We ran rev-vdW-DF2 on a bilayer of WSSe (S-W-Se from the bottom) on WSSe (Se-W-S from the bottom) sliding from AbA BcB to AbA CaC stacking (at -2% biaxial strain, sites lettered from the bottom, anions in capitals) (remark: not checked against measurements; sensitive to the choice of valence shells) and found that its shear domain-wall energy per unit length in the FK model is 1.047 eV/nm, its tensile DW energy (FK model) is 1.642 eV/nm and its tensile soliton width (Frenkel-Kontorova model) is 6.83 nm.